Computed values

SnMnAg$_{2}$Br$_{6}$ in R-3 by PBEsol+SOC -> highest spin moment of any atom 4.325 μB, maximum absolute local orbital moment 0.013 μB
MnNaSi$_{2}$O$_{6}$ clinopyroxene by DFT-r2SCAN -> highest spin moment of any atom 3.447 μB
ZnIrF6 in R-3 by SOGGA -> highest spin moment of any atom 0.680 μB
WCuBa$_{2}$O$_{6}$ in I4/mmm by r2SCAN+D3(BJ)-ATM -> highest spin moment of any atom 0.711 μB
orthorhombic perovskite sodium iron trifluoride, (100) face, d$_{slab}$ = 11.3 Å by DFT-r2SCAN -> highest spin moment of any atom 3.547 μB
Cu$_{2}$USr$_{2}$S$_{5}$ in C2/m, (010) face, d$_{slab}$ = 7.8 Å by HSEsol -> highest spin moment of any atom 2.375 μB
SrCrF5 in C2/c by DFT-r2SCAN -> highest spin moment of any atom 2.519 μB
D019 PtCo$_{3}$, (0001) face, d$_{slab}$ = 6.1 Å by TASK -> highest spin moment of any atom 2.037 μB
Al$_{3}$AgTi$_{2}$ in R-3m by DFT-PBEsol (remark: doubtful) -> highest spin moment of any atom 0.063 μB
Mo3Co2N in P4132 by DFT-HSE06 -> highest spin moment of any atom 1.985 μB
RuFrF$_{6}$ in R-3m by HISS -> highest spin moment of any atom 1.982 μB
VTiO$_{4}$ in C222$_{1}$, (110) face, d$_{slab}$ = 9.2 Å by r2SCAN+D3(BJ) (remark: doubtful: the cells may differ in a second way, such as a distortion that only some of them made, so their differences needn't come from the stated change) -> highest spin moment of any atom 1.436 μB
AgMnBr3(010) surface in C2/m, 12.2 Å film by DFT-HSE06 (remark: doubtful: the result may have an error that comes from the set-up or the analysis) -> highest spin moment of any atom 4.668 μB
CrAsTe in Pca2$_{1}$ by DFT-r2SCAN -> highest spin moment of any atom 3.124 μB
MnSr$_{3}$N$_{3}$ in P6$_{3}$/m, (0001) face, d$_{slab}$ = 10.4 Å by HISS -> highest spin moment of any atom 1.758 μB
Ni$_{3}$ZrS$_{3}$ in R-3 by DFT-HSE06 (remark: doubtful: the cells may be in different spin or electronic states, so their differences needn't come from the stated change) -> highest spin moment of any atom 0.641 μB
monoclinic MnCO3 (manganese(II) carbonate) in P2/c by DFT (LDA) (remark: not the ground state) -> highest spin moment of any atom 4.807 μB; vs lab value: MnCO3 (calcite, R-3c): ordered moment 5 μB (for Mn)
Ni$_{3}$CoCa$_{4}$O$_{4}$ in Fmmm by HISS -> highest spin moment of any atom 1.397 μB
tetragonal Cr4CuSnSe8 in I-4m2 by HISS -> highest spin moment of any atom 3.160 μB
CrCs$_{4}$Te$_{4}$ in I-42m, (110) face, d$_{slab}$ = 21.2 Å by DFT-HSE06 -> highest spin moment of any atom 3.087 μB
RuCaBa$_{2}$O$_{6}$ in Fm-3m, (110) face, d$_{slab}$ = 5.9 Å by DFT-PBEsol (remark: not the ground state) -> highest spin moment of any atom 0.933 μB
M'-type gadolinium tantalate, (010) face, d$_{slab}$ = 10.9 Å by PBEsol+SOC -> highest spin moment of any atom 6.743 μB, maximum absolute local orbital moment 0.015 μB
AgNaN$_{2}$O$_{4}$ in Fdd2, neutral missing oxygen atom (3-fold site), simulation box of 32 atoms by DFT-PBEsol (remark: doubtful: two programs disagree under PBEsol) -> highest spin moment of any atom 0.651 μB
pyrochlore gadolinium zirconate by DFT-PBEsol -> highest spin moment of any atom 6.856 μB